{"compound": "ScLiO₂", "space_group": "I4₁/amd, #141", "system": "wavelength: 589", "method": "HSE06 with independent particles, at 589 nm", "refractive index at 589 nm, if that lies below the direct gap, on HSE06's bands": 1.90, "birefringence at 589 nm, if that lies below the direct gap, on HSE06's bands": 0.011}